Computed values

Compound; Symmetry; System; Method; Remark; Result
wurtzite-derived Mg2N3P; -; antimony substitutional on magnesium (SbMg), 12.5% Sb substitution; r2SCAN meta-GGA; -; "net spin moment of the cell 1 μB; largest spin moment on one atom 0.180 μB"
2H-MoSe2; P63/mmc; Li substituting for Mo, 1 in 8; rVV10; doubtful: the moment doesn't fit the electron count, so bands are partly filled on this k-mesh; "net spin moment of the cell 1.395 μB; largest spin moment on one atom 0.284 μB"
(010) AlGa2P3 surface; Cc; 5.8 Å thick; r2SCAN meta-GGA; -; ionization energy 5.71 eV
Al3As2Sb; Pmn21; -; HSE06 hybrid DFT; -; volume 24.9 Å³/atom